{"compound": "Al₃PAs₂", "space_group": "I4̄m2", "method": "DFT-PBE", "elastic constant C13 [GPa]": 52.85, "elastic constant C33 [GPa]": 110.4, "elastic constant C44 [GPa]": 54.00, "Poisson's ratio (Hill average)": 0.256, "Vickers hardness (empirical estimate) [GPa]": 6.362, "longitudinal speed of sound in a polycrystal [km/s]": 6.330}
{"compound": "Au", "space_group": "Im3̄m", "method": "SevenNet-l3i5 (machine-learned potential)", "elastic constant C11 [GPa]": 113.7, "elastic constant C12 [GPa]": 127.9, "elastic constant C44 [GPa]": 33.57}
{"compound": "Ru₃Ge", "space_group": "Pm3̄m", "system": "fixed Fe₃Ge cell", "method": "DFT-PBE", "calculated band gap [eV]": 0.00}
{"compound": "Fe₃K₂Cs₂O₆", "space_group": "C2/m", "method": "DFT-r2SCAN", "largest spin moment on one atom [μB]": 3.550}